DFT results

V4AlC3 MAX phase (P63/mmc)
functional: GGA-PBEsol
enthalpy of formation: -0.6 eV atom⁻¹

CaCdAsI (P-6m2)
functional: GGA-PBEsol
remark: without LO-TO splitting
highest Γ-point phonon frequency: 229 cm⁻¹

MnFePtNi9 (P4mm), -2% biaxial strain in the (110) plane
functional: GGA-PBE
lattice strain Δd/d_0 of the (110) planes: 1.557 %

β-Zn2V2O7 (C2/m), -3.6% uniaxial strain along [100], other dimensions held
functional: r²SCAN
effective mass of electrons: 1.48 m₀